SnPbO2(11-20) surface (R3m) (5.7-Å-thick slab) was studied in DFT (LDA), where its E_surf equals 0.24 J/m2.
Within DFT-PBEsol, ordered Hf0.5Ti0.5O2(001) surface (C2/m) (21.6-Å-thick slab) is found to have an E_surf of 1.47 J/m2.
The (010) surface of WMo2 (Cmmm) (13.2 Å film) was studied in DFT (LDA), where its E_surf equals 3.42 J/m2.
Ga2InSb3(100) surface (Imm2) (8.8-Å-thick slab) was studied in PET-MAD-S 1.6+D3(BJ) (machine-learned potential), where its E_surf equals 0.63 J/m2.
ordered Hf0.5Zr0.5O2(010) surface (Pmmn) (7.2-Å-thick slab) was studied in DFT-PBEsol, where its E_surf equals 1.12 J/m2.
Be(11-20) surface (P63/mmc) (6.8-Å-thick slab) was studied in DFT-PBEsol (remark: doubtful: it includes the strain energy of another functional's geometry), where its E_surf equals 2.27 J/m2. In experiments on Be (hcp, P63/mmc), the mean surface energy is 1 J/m².
Within DFT-PBE, the (001) surface of C54 TiSi2 (Fddd) (6.4 Å film) (remark: doubtful: it includes the strain energy of another functional's geometry) is found to have an E_surf of 1.88 J/m2.
Within DFT-PBEsol, hcp Ag(11-20) surface (8.6-Å-thick slab) is found to have an E_surf of 1.17 J/m2. In experiments on Ag (Fm-3m), the mean surface energy is 1.086 J/m².
Within DFT-r2SCAN, V2O5(010) surface (Pmmn) (5.8-Å-thick slab) (remark: doubtful: it includes the strain energy of another functional's geometry) is found to have an E_surf of 0.63 J/m2.
Within DFT-PBE, Pt2FeMo(110) surface (P4/mmm) (7.7-Å-thick slab) (remark: doubtful: it includes the strain energy of another functional's geometry) is found to have an E_surf of 2.53 J/m2.
TiN(11-20) surface (P-6m2) (5.7-Å-thick slab) was studied in DFT-PBEsol, where its E_surf equals 2.56 J/m2.
Within PBE+D3(BJ), the (11-20) surface of GaP (R-3m) (5.8 Å film) is found to have an E_surf of 1.11 J/m2. In the lab, GaP (zinc-blende, F-43m) shows a surface energy of 1.9 J/m² ((110) face).
TiTa2C3(10-10) surface (P-3m1) (5.4-Å-thick slab) was studied in PET-MAD-S 1.6 (machine-learned potential), where its E_surf equals 3.97 J/m2.
Within DFT-PBEsol, fluorite-type SrF2(111) surface (16.6-Å-thick slab) is found to have an E_surf of 0.37 J/m2. In experiments on it, the surface energy is 0.42 J/m² (single crystal, (111) face, cleavage).
Within MACE-MPA-0 (machine-learned potential), Zn5MgO6(10-10) surface (P31m) (14.6-Å-thick slab) is found to have an E_surf of 0.93 J/m2.
Within PBE+D3, the (110) surface of zinc-blende CdS (F-43m) (12.4 Å film) is found to have an E_surf of 0.62 J/m2.
Within MEAM (force field), L10 PtCo(101) surface (P4/mmm) (13.1-Å-thick slab) is found to have an E_surf of 1.93 J/m2.
CoFeMn2(010) surface (Immm) (3.9-Å-thick slab) was studied in DFT-PBEsol (remark: doubtful), where its E_surf equals 2.77 J/m2.
ZnCd2S2Se(010) surface (Imm2) (6.2-Å-thick slab) was studied in PET-OMat-S (machine-learned potential), where its E_surf equals 0.37 J/m2.
Within DFT-PBEsol, Pb3SSe2(001) surface (Immm) (19.2-Å-thick slab) is found to have an E_surf of 0.44 J/m2.
PtHfSi2(100) surface (Pmn21) (6.2-Å-thick slab) was studied in DFT-PBEsol (remark: doubtful: it includes the strain energy of another functional's geometry), where its E_surf equals 1.39 J/m2.
TiZrN(100) surface (Pmn21) (4.7-Å-thick slab) was studied in DFT-PBEsol (remark: doubtful: it includes the strain energy of another functional's geometry), where its E_surf equals 2.52 J/m2.
TiSi(100) surface (Cmmm) (7.2-Å-thick slab) was studied in DFT-r2SCAN (remark: doubtful: it includes the strain energy of another functional's geometry), where its E_surf equals 1.53 J/m2.
Within MACE-MPA-0 (machine-learned potential), NiCoFe2(110) surface (P4/mmm) (6.2-Å-thick slab) is found to have an E_surf of 2.10 J/m2.